Crystal & System & Method & Remark & Zn 2p3/2 binding energy shift relative to the substrate peak [eV] \\
\hline
bare wurtzite ZnO(10-10) & surface Zn atom (bonded to 3 O, and to F of the adsorbate; level with the adsorbate-free surface's top heavy atom; Zn-O 1.93 to 2.08 Å, Zn-adsorbate F 1.94 Å) beside reacted HF (split into F (on Zn) and H (on O)), coverage 0.75 per nm² & HSE06 ΔSCF on r²SCAN+rVV10 geometries & its lab check passed, but had no case like this; other products may be lower & 0.84 \\